Simulation summary

HSE06+SOC run on SnSi2O6 in C2/c, No. 15, hole carriers finished: maximum PF/τ at 300 K = 13 ×10¹⁰ W/(m K² s), maximum PF/τ at 600 K = 22 ×10¹⁰ W/(m K² s), maximum PF/τ at 900 K = 24 ×10¹⁰ W/(m K² s)
r²SCAN+SOC run on ZnAg2SiO4 in I-4, No. 82 (remark: The undoped crystal's own electrons and holes change the coefficient by 10 μV/K or more up to 10¹⁸ per cm³ at 600 K and up to 10¹⁹ at 900 K, and the second set's often at heavier doping and lower temperature too. Those values, of which some even have their sign reversed, hang on the gap, and on giving electrons and holes the same relaxation time. r2SCAN usually makes a gap too narrow. HSE06 gives these bands a gap of 2.06 eV) finished: a-axis Seebeck coefficient αa (undoped, T = 600 K) = -554 uV/K, a-axis Seebeck coefficient αa (undoped, T = 900 K) = -381 uV/K, Seebeck coefficient Sc of the undoped material at 600 K = -648 uV/K, Seebeck coefficient Sc of the undoped material at 900 K = -439 uV/K
r2SCAN run on Cu2Na2Si4O11 in P-1, No. 2, absolute temperature 600 K finished: lattice thermal conductivity along the a axis = 2.4 W m⁻¹ K⁻¹, phonon thermal conductivity along b = 1.8 W m⁻¹ K⁻¹, lattice thermal conductivity along the c axis = 1.2 W m⁻¹ K⁻¹
r2SCAN run on TaPt2 in Cmcm finished: a-axis resistivity at 300 K = 27 μΩ-cm, ρ (I ∥ b) at 300 K = 22 μΩ-cm, ρc(300 K) = 20 μΩ-cm